Ga2S5 (C2/m) was studied in r2SCAN+rVV10, where its G equals 17 GPa and its Young's modulus equals 41 GPa.
Within r2SCANh, ordered Mg2Ge0.0625Si0.9375 (Im-3m, no. 229) is found to have a volume of 21 Å^3/atom.